DFT results

When CsCl-type LuIr is calculated with BLYP (remark: doubtful), the mean density of states in a window of roughly ±0.4 eV centred on E_F is 0.349 states/eV per atom. When a neutral C vacancy in orthorhombic HfZr3CN3 in Amm2 (32-atom supercell) is calculated with DFT-PBE, the mean density of states in a window of roughly ±0.4 eV centred on E_F is 0.297 states/eV per atom. We ran revPBE on TiVO4 in P1 and found that its mean density of states in a window of roughly ±0.4 eV centred on E_F is 0.349 states/eV per atom, its spin polarization near the Fermi level is 93.76 % and its largest local spin magnetic moment μ_spin is 0.945 Bohr magnetons. We ran DFT-PBEsol on monoclinic HfWO5 in Pm (remark: doubtful: the average over energy may be far from the value at the Fermi level itself, and can even change the other way) and found that its mean density of states in a window of roughly ±0.4 eV centred on E_F is 0.036 states/eV per atom. We ran PBE+D3(BJ) on Sc on the Ti site in trigonal Hf2TiSe6 in P-3m1 (1/4 substitution) and found that its mean density of states in a window of roughly ±0.4 eV centred on E_F is 0.164 states/eV per atom. We ran DFT-PBE on Zn on the In site in rhombohedral InBP2 in R3m (x_Zn = 14.3%) and found that its mean density of states in a window of roughly ±0.4 eV centred on E_F is 0.121 states/eV per atom. We ran AM05 on orthorhombic PdNiZn2 in Pmmm and found that its mean density of states in a window of roughly ±0.4 eV centred on E_F is 0.329 states/eV per atom. We ran DFT-PBEsol on trigonal ordered HfTe0.5Se1.5 in P-3m1 and found that its mean density of states in a window of roughly ±0.4 eV centred on E_F is 0.172 states/eV per atom. When a neutral Ge-on-Sn antisite in SnPb2Ge3 in I-4m2 (30-atom cell) is calculated with DFT (LDA) (remark: doubtful), the mean density of states in a window of roughly ±0.4 eV centred on E_F is 0.163 states/eV per atom. When Ni on the Zn site in trigonal ZnAl2 in P-3m1 (biaxially strained by -3% in the (0001) plane ({111} in cubic notation), substituted fraction 1/9) is calculated with LAK (remark: doubtful), the mean density of states in a window of roughly ±0.4 eV centred on E_F is 0.318 states/eV per atom. When vanadium on the Ti site (site 1 of 2) in orthorhombic WTi3O8 in Cmmm (1/6 substitution) is calculated with DFT (LDA), the mean density of states in a window of roughly ±0.4 eV centred on E_F is 0.472 states/eV per atom, the spin polarization near the Fermi level is 21.11 %, the net spin magnetization integrated over the cell is 2.799 Bohr magnetons and the largest local spin magnetic moment μ_spin is 1.629 Bohr magnetons. When As on the Ge site in A15-type V3Ge (x_As = 25%) is calculated with DFT-r2SCAN (remark: doubtful), the mean density of states in a window of roughly ±0.4 eV centred on E_F is 0.932 states/eV per atom.